Compound & Symmetry & Case & Method & Result \\
\hline
CaPPt$_{3}$ & No. 12 & neutral vacant Ca site, periodic cell with 30 atoms & DFT (PBEsol) & DOS within ~0.4 eV of E$_{F}$ 0.394 states/eV per atom \\
RhSi$_{2}$Ti$_{2}$ & No. 127 & Ga at the Si position, 1 in every 12 substituted & r2SCAN meta-GGA & lattice parameter a 6.129 Å; unit-cell parameter c 3.889 Å; average distance from the impurity site to the 9 nearest atoms 2.596 Å; ΔV$_{atom}$/V$_{atom}$ 0.601 % \\
D022 tantalum trialuminide & No. 139 & Zr at the Ta position, 1 in every 9 substituted & r2SCAN+SOC & ΔE$_{sub}$ -0.45 eV \\
Co$_{3}$Mo$_{2}$Si$_{4}$ & No. 44 & - & DFT (PBEsol) & DOS within ~0.2 eV of E$_{F}$ 0.771 states/eV per atom \\